DFT results

According to rev-vdW-DF2, Ti3Br2Cl4 (P1) (remark: doubtful: it relaxed to a cell whose proportions differ from the given one's by over 8%) has an electron effective mass m* of 1.12 m0.
At the WC level, Cu3Au-type Ir3Ta shows a DOS within ~0.4 eV of EF of 0.415 states/eV per atom.
According to GAM, the neutral point defect Ir_Y in In4Ir2Y3 (P-6) (27-atom cell, μi = μi(pure element)) (remark: doubtful: it includes the strain energy of another functional's geometry) has an E_f of 2.82 eV.
According to r2SCAN+D3(BJ), a sheet of W2SeTe3 (Pm) (1 layer) has a mean distance to the closest neighbouring atom of 2.652 Å, a thickness t measured between outermost atomic centres of 3.938 Å, a unit-cell edge length a of 3.427 Å and a unit-cell edge length b of 6.250 Å.